Computed values

Task: estimate the PET-OMat-S (machine-learned potential) result for a Bi dopant on a Ge site (next to 1 Si and 3 Sn) in Ge3 Si2 Sn1 (space group P3m1) (site fraction 1/12).
Answer: substitutional energy 1.19 eV

Q: What does HSE06@PBE give for Ge1 N2 O1 Si1 (1 0 0) (space group P2₁) (film thickness 19.3 Å)?
A: The electron affinity is 3.47 eV.

Task: estimate the MACE-MPA-0 (machine-learned potential) result for Al1 Ni1 (0 0 1) (space group P2₁3) (film thickness 6.9 Å).
Answer: surface formation energy 1.78 J m⁻²

Q: What does LDA give for Mn2VSbTe5 (space group P3m1) (remark: doubtful: it includes the strain energy of another functional's geometry)?
A: The formation enthalpy is -0.03 eV atom⁻¹.